{"compound": "HfSiO4", "space_group": "I4_1/amd", "system": "substitutional Al impurity at the Si site paired with a substitutional F impurity at the O site, charge +1, spin 1/2, about C1 symmetry, nucleus: F with 1 Al at 1.73 Å and 2 Hf at 2.19 to 2.48 Å, part of the defect, 2.78 Å from the atom with the most spin", "method": "HSE06 hybrid DFT", "remark": "in a test radical the isotropic part was over 25% off the all-electron value", "¹⁹F principal hyperfine coupling constant (smallest in magnitude) [MHz]": -9.65, "¹⁹F principal hyperfine coupling constant (intermediate in magnitude) [MHz]": -10.3, "principal fluorine-19 hyperfine coupling of greatest magnitude [MHz]": 14.7, "core-polarization contribution to the isotropic ¹⁹F hyperfine constant [MHz]": -3.94}